When SrFI on SnS is calculated with r²SCAN+rVV10 with HSE06 band edges, the ΔEc (top layer relative to the bottom layer) is 1.08 eV.
When a film of Ag(100) (Fm-3m) on Te₂SO₇(010) (Pmn2₁) is calculated with r²SCAN+rVV10 (remark: this method failed a lab check: work of separation), the work of separation is 0.198 J/m^2.